Simulation summary

orthorhombic Cu3O2(SeO4) (Cmcm)
functional: r2SCAN+U
largest sphere-integrated spin magnetisation: 0.66 μB
energy by which the best altermagnetic configuration is favored over the best non-altermagnetic one: -26 meV per magnetic atom

monoclinic MnAu3In (P21/m)
functional: r2SCAN
average Bader volume per Mn atom: 11.8 Å^3
average Bader volume per Au atom: 20.6 Å^3
average Bader volume per In atom: 15.8 Å^3